Computed values

a (001) superlattice of perovskite SrTiO3 and SrHfO3, 1 and 3 cation planes in turn, stress-free | HSE06 on r2SCAN+rVV10 geometries (remark: not checked against measurements) | energy relative to 0.25 perovskite SrTiO3 + 0.75 perovskite SrHfO3: 39.4 meV per formula unit